{"compound": "H diffusion along the Σ11 (332)[1-10] symmetric tilt grain boundary in bcc Mo", "method": "RPBE", "remark": "the same calculation in r2SCAN missed its lab check", "solute segregation energy from the preferred site in bulk molybdenum (negative for binding) [eV]": -0.77}